AlCrTaO6 in No. 102
functional: HSE
calculated band gap: 1.69 eV

Nb2Ni2Sn in P42/mnm
functional: r²SCAN
calculated band gap: 0.00 eV